Calculated properties

otherwise H-covered Si(001) with a (2×1) reconstruction, reaction GaCl3(g) → GaCl2* + Cl* (dissociative adsorption) at neighbouring atoms of two dimers in one row (bare Si and bare Si), 2.36 nm² surface cell
functional: r²SCAN+rVV10
ZPE correction to the reaction energy, separated reactants → product: 0.04 eV

otherwise H-passivated Si(001)-2×1 surface with Ge as the topmost atomic layer, reaction Cl* + H* → HCl(g) (recombinative desorption) at the two atoms of one dimer (Ge-Cl and Ge-H), 2.36 nm² surface cell
functional: r²SCAN+rVV10
zero-point energy correction to the reaction energy to the separated products: -0.06 eV